{"formula": "Fe3Ni7", "sg": "C2/m", "case": "+1.5% biaxial strain in the (001) plane", "xc": "DFT (PBEsol)", "remark": "doubtful: the average over energy may be far from the value at the Fermi level itself, and can even change the other way", "density of states within about 0.2 eV of the Fermi level [states/eV per atom]": 0.863}
{"formula": "MnGaGe", "sg": "P4/nmm", "case": "+1.2% biaxial strain in the (001) plane", "xc": "DFT (PBEsol)", "energy relative to the unstrained cell [meV/atom]": 3.307, "mean in-plane stress, positive in tension [GPa]": 2.985}
{"formula": "orthorhombic Au₂Ag₃", "sg": "Immm, no. 71", "xc": "DFT (PBEsol)", "energy of formation [eV per atom]": -0.06}
{"formula": "hexagonal WTiCrC₃", "sg": "P-6m2, no. 187", "case": "ordered P-6m2 structure with 14% unlike-atom pairs", "xc": "PET-OMat-S (machine-learned potential)", "bulk modulus [GPa]": 291}
{"formula": "hexagonal MnOs₆Ga", "sg": "P-6m2, no. 187", "xc": "r²SCAN+SOC", "calculated band gap [eV]": 0.00}
{"formula": "Li4OBr2", "sg": "I4/mmm", "xc": "r²SCANh", "calculated band gap [eV]": 6.20}
{"formula": "monoclinic Y₄Hf₃Zr₃O₁₈", "sg": "Cm, no. 8", "case": "under an applied pressure of 7.5 GPa", "xc": "DFT (PBEsol)", "hole mass (harmonic mean over directions) [m_e]": 1.225}
{"formula": "Y3Sc3P2As3Sb", "sg": "Cm", "xc": "PET-MAD-S 1.6 (machine-learned potential)", "volume [Å³ per atom]": 22.9}
{"formula": "hexagonal Ti₂VRuN₄", "sg": "P-6m2, no. 187", "case": "in the Ti₂ZrRuN₄ lattice", "xc": "HSE03", "density of states within about 0.2 eV of the Fermi level [states/eV per atom]": 0.480}
{"formula": "hexagonal RbKHgSb", "sg": "P6₃mc, no. 186", "xc": "HSE06 hybrid DFT", "remark": "doubtful: it includes the strain energy of another functional's geometry", "energy of formation [eV per atom]": -0.29}
{"formula": "tetragonal Au₂AgSn", "sg": "P4/mmm, no. 123", "xc": "r2SCAN meta-GGA", "remark": "without LO-TO splitting", "top optical phonon [cm⁻¹]": 152}
{"formula": "tetragonal Cr₄Sn", "sg": "I4/m, no. 87", "xc": "OFR2", "volume [Å³ per atom]": 12.7}
{"formula": "tetragonal SnSiAs₂", "sg": "I-42d, no. 122", "xc": "r2SCAN meta-GGA", "density [g/cm³]": 5.060, "mean distance to the nearest neighbour [Å]": 2.504, "lattice constant a [Å]": 6.798, "lattice constant c [Å]": 8.426, "mean distance from the Sn site to its 4 nearest neighbours [Å]": 2.930}
{"formula": "triclinic Mg₃Zn₃S₅Se", "sg": "P1, no. 1", "xc": "DFT (PBEsol)", "energy of formation [eV per atom]": -1.08}
{"formula": "C6N4", "sg": "Pm-3m", "xc": "HSE06+D3", "density [g/cm³]": 3.320, "mean distance to the nearest neighbour [Å]": 1.422, "lattice constant a [Å]": 5.041, "shortest distance from C to another atom [Å]": 1.422}
{"formula": "monoclinic dibarium trisilicate", "sg": "P2₁, no. 4", "case": "+1.5% (001) biaxial strain", "xc": "DFT (PBEsol)", "remark": "without LO-TO splitting", "top optical phonon [cm⁻¹]": 1128}
{"formula": "rhombohedral Y₃Co₇Pt₂", "sg": "R-3m, no. 166", "xc": "BEEF-vdW", "net moment [μB per atom]": 0.68}
{"formula": "hexagonal MgYAg₂", "sg": "P6₃/mmc, no. 194", "xc": "MACE-MPA-0 (machine-learned potential)", "remark": "without LO-TO splitting", "top optical phonon [cm⁻¹]": 214}
{"formula": "α-lead(II) oxide", "sg": "P4/nmm, no. 129", "case": "+6.75% shear, axes [100] and [001]", "xc": "TASK", "remark": "doubtful", "hole mass (harmonic mean over directions) [m_e]": 2.529}
{"formula": "tetragonal Ba₂MgF₆", "sg": "I4/mmm, no. 139", "case": "+0.75% shear, axes [001] and [100]", "xc": "DFT (PBEsol)", "energy relative to the unstrained cell [meV/atom]": 0.094, "shear stress [GPa]": 0.274}
{"formula": "cubic CrNi₂In", "sg": "Pm-3m, no. 221", "xc": "MACE-MPA-0 (machine-learned potential)", "volume [Å³ per atom]": 14.1}
{"formula": "trigonal HfTi₂S₄Se₂", "sg": "P-3m1, no. 164", "case": "in the HfZr₂S₄Se₂ lattice", "xc": "HSE06+BSE", "binding energy of the lowest direct exciton [eV]": 0.151, "energy of the lowest bright exciton [eV]": 0.934, "onset of strong absorption (10 per μm) [eV]": 0.827}
{"formula": "orthorhombic Mg₂TiSiN₄", "sg": "Pmn2₁, no. 31", "xc": "DD-RSH-CAM", "calculated band gap [eV]": 4.80}
{"formula": "hexagonal LiNbS₂", "sg": "P-6m2, no. 187", "xc": "vdW-DF-C09", "bulk modulus [GPa]": 87}